DFT results

At the r2SCAN level, W2Ga3 (P-1) shows a theoretical band gap of 0.00 eV.
According to PBEsol, SrV10O15 (Cmce) has a longest O–neighbour distance in the first coordination sphere of 2.166 Å.
According to HSE06, SnS2O8 (C2/m) (P = 2 GPa) has a theoretical band gap of 4.83 eV.
According to r2SCAN, ordered Rb3OCl0.5Br0.5 (Cmmm) has a bulk elastic modulus of 19 GPa.
At the PBEsol+D3(BJ) level, krypton (Kr) (P6_3/mmc) shows a bulk elastic modulus of 2 GPa. Experimentally, Kr (fcc, Fm-3m) has a bulk modulus of 3.5 GPa.
At the PBEsol+DMFT level, Ti5Co4Cu (P4/mmm) shows a largest paramagnetic-state d-shell local moment at long times of 0.406 μB, a max. instantaneous d moment of 1.661 μB and a quasiparticle mass enhancement 1/Z of 1.484.
According to PBEsol, TaNb2Mn3 (I4/mmm) (I4/mmm order with 67% unlike pairs) has a mean density of states in a window of roughly ±0.4 eV centred on E_F of 0.458 states/eV per atom and a relative energy E_rel (reference: P4/mmm ordering) of 0.348 meV atom⁻¹.
According to r2SCAN, TiNi5As (P4/mmm) has a heat of formation of -0.35 eV atom⁻¹.